First-principles data

Calculations on c-boron phosphide with G0W0 with the Wannier-Mott model (from r2SCAN) (remark: with the binding by the Wannier-Mott model) yield a lowest direct excitonic transition energy from G₀W₀ and the Bethe–Salpeter equation of 4.49 eV.

With G0W0 with the Bethe-Salpeter equation (from r2SCAN), we obtain for La4Y2O9 (space group C2/m) a lowest direct excitonic transition energy from G₀W₀ and the Bethe–Salpeter equation of 5.31 eV and a calculated exciton binding energy E_b accounted for in the optical band gap of 0.61 eV.

Calculations on In3AlO6 (space group R-3) with G0W0 with the Bethe-Salpeter equation (from r2SCAN) yield a lowest direct excitonic transition energy from G₀W₀ and the Bethe–Salpeter equation of 3.74 eV and a calculated exciton binding energy E_b accounted for in the optical band gap of 0.23 eV.

Calculations on AgHgVO4 (space group C2/c) with G0W0 with the Bethe-Salpeter equation (from r2SCAN) yield a lowest direct excitonic transition energy from G₀W₀ and the Bethe–Salpeter equation of 2.53 eV.

With G0W0 with the Bethe-Salpeter equation (from r2SCAN), we obtain for Dy4O5Se (space group P-3m1) (remark: 4f levels left out) a lowest direct excitonic transition energy from G₀W₀ and the Bethe–Salpeter equation of 3.87 eV and a calculated exciton binding energy E_b accounted for in the optical band gap of 0.28 eV.

With G0W0 with the Wannier-Mott model (from r2SCAN), we obtain for W3Te2Se4 (space group Cm) (remark: with the binding by the Wannier-Mott model) a lowest direct excitonic transition energy from G₀W₀ and the Bethe–Salpeter equation of 1.64 eV.

With G0W0 with the Wannier-Mott model (from r2SCAN), we obtain for Sc3RhS6 (space group F222) (remark: with the binding by the Wannier-Mott model) a lowest direct excitonic transition energy from G₀W₀ and the Bethe–Salpeter equation of 2.03 eV.

Calculations on ZrSnO3 (space group P21/c) with G0W0 with the Bethe-Salpeter equation (from r2SCAN) yield a lowest direct excitonic transition energy from G₀W₀ and the Bethe–Salpeter equation of 3.33 eV and a calculated exciton binding energy E_b accounted for in the optical band gap of 0.28 eV.

Calculations on LiSi2P3 (space group Cmc21) with G0W0 with the Wannier-Mott model (from r2SCAN) (remark: with the binding by the Wannier-Mott model) yield a lowest direct excitonic transition energy from G₀W₀ and the Bethe–Salpeter equation of 2.52 eV.

With G0W0 with the Bethe-Salpeter equation (from r2SCAN), we obtain for GaAlO3 (space group R3c) a lowest direct excitonic transition energy from G₀W₀ and the Bethe–Salpeter equation of 6.63 eV.

Calculations on ZrO2 (zirconia) (space group P-3m1) with G0W0 with the Bethe-Salpeter equation (from r2SCAN) yield a lowest direct excitonic transition energy from G₀W₀ and the Bethe–Salpeter equation of 5.69 eV and a calculated exciton binding energy E_b accounted for in the optical band gap of 0.92 eV.

Calculations on SnV2O7 (space group Pa-3) with G0W0 with the Bethe-Salpeter equation (from r2SCAN) yield a lowest direct excitonic transition energy from G₀W₀ and the Bethe–Salpeter equation of 3.55 eV.

Calculations on Ca3Cd2O5 (space group C2/m) with G0W0 with the Bethe-Salpeter equation (from r2SCAN) yield a lowest direct excitonic transition energy from G₀W₀ and the Bethe–Salpeter equation of 3.75 eV and a calculated exciton binding energy E_b accounted for in the optical band gap of 0.26 eV.

Calculations on SrSiO3 (strontium metasilicate) (space group Pm-3m) with G0W0 with the Bethe-Salpeter equation (from r2SCAN) yield a lowest direct excitonic transition energy from G₀W₀ and the Bethe–Salpeter equation of 6.32 eV and a calculated exciton binding energy E_b accounted for in the optical band gap of 0.30 eV.

With G0W0 with the Wannier-Mott model (from r2SCAN), we obtain for AlSi2S (space group P-3m1) (remark: with the binding by the Wannier-Mott model) a lowest direct excitonic transition energy from G₀W₀ and the Bethe–Salpeter equation of 2.30 eV.